Calculated properties

At the AM05 level, PdNiCu₂ (112̄0) (R3̄m) (7.8 Å film) (remark: doubtful: it includes the strain energy of another functional's geometry) shows a surface energy σ of 2.27 J/m2.